Simulation summary

According to DFT-LDA, a Zn$_{3}$Au$_{2}$Ni(101) slab [P4/mmm, #123] (8.6 Å film) has a work function φ of 4.70 eV.
At the BEEF-vdW level, a Mo$_{2}$NbTiN$_{4}$(11$\bar{2}$0) slab [P$\bar{6}$m2, #187] (5.7 Å film) shows a work function φ of 3.87 eV.
At the DFT (PBEsol) level, a Cu$_{3}$Pd(100) slab [I4/mmm, #139] (3.7 Å film) (remark: doubtful: the k-mesh, or the interpolation on it, may be too coarse) shows a work function φ of 5.03 eV.
According to DFT-LDA, the (100) surface of Ag3CuIn [Pnma] (3.5 Å film) has a work function φ of 4.58 eV.